r2SCAN run on (10-1)-oriented Ca₃Si₂As₄ surface (No. 14), terminated by Si over SiAs finished: γ_surf = 0.6 J/m²
r2SCAN run on (11-20)-oriented Ba₇Pd(BO₃)₆ surface (No. 148), terminated by a half layer of Ba₂O₂ over Ba finished: γ_surf = 0.8 J/m²
HSE06 run on stannite Cu2ZnSiS4 (I-42m), Mg on Cu's site finished: donor level (0/+) above Ev = 2.50 eV, donor level (0/+) below Ec = 0.04 eV
r2SCAN run on (01-12)-oriented Sr₂Rh₃Ir surface (No. 166), terminated by a half layer of RhIr over Sr finished: local magnetic moment of the topmost Ir atoms = 0.47 μB
r2SCAN run on (100)-oriented Ca₄PdGa₃ surface (No. 25), terminated by Ca₂PdGa over Ca₂Ga₂ finished: workfunction = 2.9 eV
r²SCAN+U run on MnFe(BO3)2 (P-1), (102) surface, ending in O over O and MnFeB2O2, from the bulk band edges finished: ionisation energy = 6.6 eV
r2SCAN run on (010)-oriented CaAgPO₄ surface (No. 63), terminated by a half layer of O over Ag, from the bulk band edges finished: conduction band minimum below the vacuum level = 4.0 eV
r2SCAN run on (001)-oriented CeNiAl₄ surface (No. 63), terminated by Al over CeNiAl finished: workfunction = 3.6 eV
r²SCAN on a learned potential's paths run on wurtzite ZnO (No. 186), oxygen vacancy diffusion, ion charge: -2, path: the easiest finished: diffusion barrier = 1.35 eV
r2SCAN run on D024 TiPt₃ finished: dNN(Pt–Pt) = 2.77 Å, shortest Ti–Pt distance = 2.77 Å
r²SCAN with HSE06 band edges run on LiTiF₅ (No. 15), V_Li center, in the growth regime where the defect forms most readily (remark: further charges may be stable) finished: defect formation energy at mid-gap = 0.49 eV
r2SCAN run on (110)-oriented ordered Mg₀.₂₅Cd₀.₂₅Zn₀.₅O surface (No. 121), terminated by O over 2 Zn, from the bulk band edges finished: ionisation energy = 6.4 eV
r²SCAN+U run on (100)-oriented Sr₄Mn₃O₁₀ surface (No. 64), terminated by a half layer of O over 2 O and Sr₄Mn₃O₄, from the bulk band edges finished: ionisation energy = 6.3 eV
r²SCAN with HSE06 band edges run on Ga₅P₃Se₃ (No. 25), P_Se center, 2h site at (0.5, 0.34, 0.73) (remark: further charges may be stable) finished: zero-phonon transition energy for electron capture by the q = 0 defect = 1.22 eV
HSE06 run on ScAlCO (No. 186), V_C center finished: double donor level (+/2+) above Ev = 1.77 eV, double donor level (+/2+) below Ec = 0.40 eV
r2SCAN run on (110)-oriented V₈Mn surface (No. 139), terminated by 3 V over V₂Mn finished: workfunction = 4.7 eV